monoclinic HfO2, interstitial Cu paired with substitutional Sn on the Hf site (Cu_i–Sn_Hf), q = 0, S = 1/2, approximately C1 symmetry by DD-PBE0 on HSE06 geometries (remark: this charge is never the stable one) => net spin on all the Cu atoms 0.09 electrons, net spin on all the Hf atoms 0.06 electrons, net spin on all the O atoms 0.50 electrons, net spin on all the Sn atoms 0.35 electrons